Calculated properties

Within r2SCAN+rVV10, the reaction Si-N + HF → Si-F + H-N of one molecule with one Si-N bond in amorphous Si4O5N2 (at one 1.62 Å bond picked for a low transition state, with the attacked Si bonded to 4 N, and the leaving N to 2 Si at an angle of 142° to the bond, with the molecule beside it, before it reacts) (remark: a learned potential made the glass) is found to have a Bader charge on Si at the site of attack of 3.10 e, a QTAIM charge of the leaving N atom of -2.21 e, a Bader charge on the F atom of the molecule of -0.80 e and an atoms-in-molecules (AIM) net charge of the transferred hydrogen of 0.72 e.
CH3CC adsorbed on θ-CuAl2(001) with Al termination was studied in RPBE//rev-vdW-DF2 (remark: the same calculation in rev-vdW-DF2 missed its lab check; the surface itself rearranges), where its formation energy w.r.t. CH4(g) + H2(g) equals 4.37 eV.
Within r2SCAN with HSE06 band edges, Hf_Cu in cuprite Cu2O (optimal growth conditions for doping, Hf at -8.27 eV and Cu at 0 eV on a chemical-potential scale where the pure elements are 0) (remark: not checked against measurements) is found to have a defect formation energy of the +1 charge state for EF at the valence band edge of 5.22 eV and a formation energy ΔEf with the Fermi level at the center of the bandgap of 6.24 eV.
gaseous Ni(CO)3(NCMe) (name: (acetonitrile)tricarbonylnickel) was studied in binary-encounter-Bethe (BEB) theory on Hartree-Fock orbitals with an ωB97M-V threshold (remark: not checked against measurements; its ionization threshold is unsure; Hartree-Fock's electronic state may differ from DFT's), where its ionization rate constant Kiz for Maxwellian electrons at Te = 2 eV equals 5.7e-16 m³/s, its ionization rate constant Kiz for Maxwellian electrons at Te = 3 eV equals 3.1e-15 m³/s, its ionization rate constant Kiz for Maxwellian electrons at Te = 5 eV equals 1.7e-14 m³/s and its ionization rate constant Kiz for Maxwellian electrons at Te = 10 eV equals 9.4e-14 m³/s.
Within HSE, Ag_Mo in 2H-MoS2 (remark: a charge may not be stable; a further charge may be stable) is found to have a lowest stable charge state of -2 e.
the gas-phase reaction Ge(SMe)4 → Ge(SMe)3 + SMe was studied in ωB97M(2)//PBE0-D3(BJ) (remark: not checked against measurements), where its reaction enthalpy for bond cleavage at 298 K equals 310.3 kJ/mol.
A surface O atom (bonded to 2 Si, and to Al of the adsorbate; 0.7 Å below the adsorbate-free surface's top heavy atom) beside reacted AlMe3 (split into C2H6Al (on O) and CH3 (on Si)) on a-SiO2 (4.1 OH/nm²) (at a coverage of 0.69/nm²) was studied in PBEsol ΔSCF on r2SCAN+rVV10 geometries (remark: its lab check passed, but had no case like this; one small patch, and a learned potential made the glass; the surface is metastable, as it has a lower form; other products may be lower), where its O 1s core ionization energy (relative to the vacuum level of the surface with no adsorbate, calibrated using one experimental peak) equals 539.20 eV and its ΔBE(O 1s) vs. the substrate peak equals 1.04 eV.
TiO2 in the rutile structure with Zr occupying 5 of the Ti sites in 8 formula units (orthorhombic Imm2, single SQS, no external stress, in the ideal rutile basis with b ≥ a) was studied in DFT-LDA (remark: the same calculation in r2SCAN+rVV10 missed its lab check; the cell is polar, so this may be a frozen ferroelectric's response; undoped rutile TiO2 comes out much too soft), where its polar soft-mode frequency ωSM along a equals 175 cm-1, its soft-mode frequency (E ∥ b) equals 175 cm-1, its frequency of the soft mode polarized along c equals 183 cm-1, its soft-mode fraction of the ionic dielectric tensor component ε_ion,aa equals 0.41, its ratio of the soft-mode dielectric strength to the ionic permittivity along b equals 0.41 and its soft-mode share of the c-axis lattice permittivity equals 0.18.
Within HSE06 on r2SCAN geometries, an O atom (bonded to 3 In; 2.85 Å from the defect) at an O vacancy (charge 0; the missing O was bonded to 1 In and 2 Ga; nearest metals Ga at 2.0 Å, In at 2.1 Å, Ga at 2.3 Å, In at 2.4 Å and In at 3.2 Å) in indium gallium oxide (amorphous, 2 In per 1 Ga) (remark: such values missed their lab check; a learned potential made the glass) is found to have a ¹⁷O NMR quadrupolar coupling parameter C_Q of -2.27 MHz.
A C atom (bonded to H and 2 C; one of 2 alike) of intact adsorbed Pt(MeCp)Me3 on adsorbate-free Si(100) with buckled Si-Si dimers in a p(2×2) arrangement (at a coverage of 0.85/nm²) was studied in r2SCAN ΔSCF on r2SCAN+rVV10 geometries (remark: not checked against measurements; partly dissociated, with a bond stretched by over 18%; at best metastable, as a reacted form is lower), where its initial-state part of the C 1s shift (relative to C bonded to H, 2 C and Pt in gaseous Pt(MeCp)Me3, 1.42, 1.43 and 2.33 Å from its heavy neighbours) equals 0.60 eV.
A nearest-neighbor O_i–Si_Hf pair in monoclinic HfO2 (defect charge 0, O site with CN = 4, C1 point symmetry) was studied in PBEsol at r2SCAN's lattice, where its O–O bond length at the defect equals 1.435 angstrom and its average distance between the defect Si atom and 2 neighboring O atoms equals 1.711 angstrom.
Within r2SCAN + harmonic transition-state theory, nitrogen vacancy near the Al2O3/Al0.25Ga0.75N(0001) interface (6.1 Å into the Al0.25Ga0.75N from interface 2, the N face, (000-1), of Al0.25Ga0.75N against Al2O3, total charge +2, reaction: H in the N vacancy → the vacancy + H on a nearby anion) (remark: one path at one site in one model; the products have a lower arrangement; only H's modes are counted; no tunnelling; not checked against measurements) is found to have a kinetic isotope effect on the reverse rate constant, kH/kD, at 125 °C of 3.9 and a kinetic isotope effect on the reverse rate constant, kH/kD, at 400 °C of 2.3.